DFT results

Hf2CrSi2 in P4/mbm, (100) surface, 12.8 Å film | DFT-r2SCAN | density of states within about 0.2 eV of the Fermi level 0.610 states/eV per atom | spin polarisation near the Fermi level -19.96 % | largest spin moment on one atom 3.158 μB
Al1 C2 Cr4 Ge1 in P-6m2, hexagonal | DFT-PBEsol | density of states within about 0.2 eV of the Fermi level 0.903 states/eV per atom | shear modulus (Hill average) 114.3 GPa | Young's modulus (Hill average) 290.0 GPa | elastic constant C11 359.2 GPa | elastic constant C12 118.4 GPa | elastic constant C13 135.3 GPa
Cu1 Pt1 Sb1 in Cmce, orthorhombic, (010) face, 12.0 Å film | DFT-HSE06 | density of states within about 0.2 eV of the Fermi level 0.424 states/eV per atom
Co1 Ni1 Si3 Ta1 in R3m, rhombohedral, (11-20) face, 7.7 Å film | DFT (LDA) | density of states within about 0.2 eV of the Fermi level 0.408 states/eV per atom
Mo5 Ta2 in R-3m, rhombohedral, (0001) face, 6.4 Å film | v2-sregTM (remark: doubtful) | density of states within about 0.2 eV of the Fermi level 0.890 states/eV per atom
L12 Ni3Ge in Pm-3m, cubic, (311) face, 4.3 Å film | DFT-PBEsol | density of states within about 0.2 eV of the Fermi level 1.104 states/eV per atom
Ti5Cu in Cmmm | HSE12 | density of states within about 0.2 eV of the Fermi level 0.622 states/eV per atom
Al4 Co1 Gd2 Ge2 in I4/mmm, tetragonal, (100) face, 8.2 Å film | DFT-PBEsol | density of states within about 0.2 eV of the Fermi level 0.661 states/eV per atom | spin polarisation near the Fermi level -12.23 % | largest spin moment on one atom 7.053 μB
Co6 Ta1 Ti5, thin (010)-oriented layer, about 12 Å thick ({110} on the underlying cubic axes), with Ni for the outermost Co | DFT-PBEsol | density of states within about 0.2 eV of the Fermi level 1.239 states/eV per atom | spin polarisation near the Fermi level -0.36 %
Ti4InGeN2 in P-6m2 | DFT-r2SCAN | density of states within about 0.2 eV of the Fermi level 0.522 states/eV per atom
Cu1 Te8 V4 in F-43m, cubic, (001) face, 5.4 Å film | DFT-PBEsol | density of states within about 0.2 eV of the Fermi level 0.622 states/eV per atom | spin polarisation near the Fermi level -7.48 % | largest spin moment on one atom 0.950 μB
Au5 Sc1 Y4 in P4/mmm, tetragonal, (110) face, 9.9 Å film | HISS (remark: doubtful) | density of states within about 0.2 eV of the Fermi level 0.750 states/eV per atom